First-principles data

## low-density a-InGaZnO₄ (ρ = 5.24 g/cm³), In atom (neighbours O at 2.12, 2.25, 2.26 and 2.38 Å; nearest metal Zn at 2.96 Å; 2.42 Å from the defect) with the most spin in its sphere at an O vacancy holding one H (charge 0; as H on metal; the missing O was bonded to 2 In and 2 Zn; nearest metals In at 2.1 Å, Zn at 2.4 Å, In at 2.4 Å, Zn at 2.6 Å and Ga at 4.1 Å)
HSE06 on r²SCAN geometries results
remark: a learned potential made the glass; this form is never the stable one in HSE06
s-projected atomic spin population (PAW sphere): 0.196 electrons
p-projected spin density integrated over the atomic PAW sphere: 0.073 electrons
net spin of d character in the atom's projector augmented-wave sphere: 0.004 electrons